Simulation summary

Q: What does r²SCAN ΔSCF on r²SCAN+rVV10 geometries give for a surface Cu atom (bonded to 9 Cu, and to Fe of the adsorbate; 0.1 Å above the adsorbate-free surface's top heavy atom) beside reacted Fe(CO)5 (split into C4FeO4 (on Cu) and CO (on Cu)) on clean Cu(111) (coverage 1.14 per nm²) (remark: its lab check passed, but had no case like this; other products may be lower)?
A: The Cu 2p3/2 binding energy (referenced to the Fermi level, calibrated to one measured line) is 932.60 eV, the copper 2p3/2 core-electron binding energy shift (ΔCEBE) from the same level in the substrate is -0.20 eV, the initial-state component of the Cu 2p3/2 binding energy shift with respect to the substrate line is -0.25 eV and the Cu 2p3/2 core-level shift from the substrate line (final-state part only) is 0.05 eV.